First-principles data

Within HSE06, a native N interstitial paired with a H interstitial (N<sub>i</sub>–H<sub>i</sub>) in α-GaN (charge +1, spin 1/2, about C1 symmetry, nucleus: Ga with 4 N at 1.90 to 1.94 Å, 1.92 Å from the atom with the most spin) (remark: the isotropic part lacks core polarization) is found to have an isotropic ⁶⁹Ga hyperfine coupling a of -60.9 MHz and an axial ⁶⁹Ga hyperfine coupling b (A∥ = a + 2b) of -1.79 MHz.